DFT results

reaction Ir(acac)(CO)2(g) + 1/2 CH3OH(g) → Ir(s) + Hacac(g) + 1/2 HCHO(g) + 2 CO(g), Hacac: acetylacetone (enol), acac: acetylacetonate by r2SCAN+rVV10//rev-vdW-DF2 (remark: this method missed its lab check, putting depositions too far uphill) -> ΔE_elec of reaction 1.83 eV, reaction free energy ΔG(T = 200 °C, pi = 1 bar for each gas) 0.21 eV, reaction free energy ΔG(T = 300 °C, pi = 1 bar for each gas) -0.08 eV, reaction free energy ΔG(T = 400 °C, pi = 1 bar for each gas) -0.37 eV
reaction W((CH3)3CN)2(N(CH3)2)2(g) + CH3CH(CH3)OH(g) → W(s) + 2 CH3C(CH3)NH(g) + CH3C(CH3)O(g) + 2 CH3NCH2(g) + 2 CH4(g) by RPBE//rev-vdW-DF2 (remark: this method missed its lab check, putting depositions too far uphill) -> ΔE_elec of reaction 1.58 eV, reaction free energy ΔG(T = 200 °C, pi = 1 bar for each gas) -2.75 eV, reaction free energy ΔG(T = 300 °C, pi = 1 bar for each gas) -3.55 eV, reaction free energy ΔG(T = 400 °C, pi = 1 bar for each gas) -4.35 eV
the reaction Ni(iPr-dad)2(g) + 2 (CH3)3CNH2(g) → Ni(s) + 6 CH3CH(CH3)NCH2(g), iPr-dad: 1,4-diisopropyl-1,4-diazabutadiene by r2SCAN+rVV10//rev-vdW-DF2 (remark: this method missed its lab check, putting depositions too far uphill) -> ΔE_elec of reaction 4.52 eV, reaction free energy ΔG(T = 200 °C, pi = 1 bar for each gas) 1.33 eV, reaction free energy ΔG(T = 300 °C, pi = 1 bar for each gas) 0.74 eV, reaction free energy ΔG(T = 400 °C, pi = 1 bar for each gas) 0.16 eV
reaction Cu(hfac)(vtms)(g) + 1/2 CH3CH2OH(g) → Cu(s) + Hhfac(g) + vtms(g) + 1/2 CH3CHO(g), Hhfac: hexafluoroacetylacetone (enol), hfac: hexafluoroacetylacetonate, vtms: vinyltrimethylsilane, SiC5H12 by rev-vdW-DF2 (remark: this method missed its lab check, putting depositions too far uphill) -> ΔE_elec of reaction 0.41 eV, reaction free energy ΔG(T = 200 °C, pi = 1 bar for each gas) -0.56 eV, reaction free energy ΔG(T = 300 °C, pi = 1 bar for each gas) -0.74 eV, reaction free energy ΔG(T = 400 °C, pi = 1 bar for each gas) -0.92 eV
reaction MoO2Cl2(g) + 9 SiH2I2(g) → MoSi2(s) + 2 SiI3OH(g) + 4 SiHI3(g) + SiCl2(g) + 6 H2(g) by optB88-vdW//rev-vdW-DF2 (remark: this method missed its lab check, putting depositions too far uphill) -> ΔE_elec of reaction -2.56 eV, reaction free energy ΔG(T = 200 °C, pi = 1 bar for each gas) -3.72 eV, reaction free energy ΔG(T = 300 °C, pi = 1 bar for each gas) -3.95 eV, reaction free energy ΔG(T = 400 °C, pi = 1 bar for each gas) -4.21 eV
reaction Co(acac)3(g) + 2 SiH4(g) → CoSi2(s) + 3 CH3CCH(g) + 6 CO(g) + 17/2 H2(g), acac: acetylacetonate by RPBE//rev-vdW-DF2 (remark: this method missed its lab check, putting depositions too far uphill) -> ΔE_elec of reaction 10.81 eV, reaction free energy ΔG(T = 200 °C, pi = 1 bar for each gas) -1.05 eV, reaction free energy ΔG(T = 300 °C, pi = 1 bar for each gas) -3.15 eV, reaction free energy ΔG(T = 400 °C, pi = 1 bar for each gas) -5.26 eV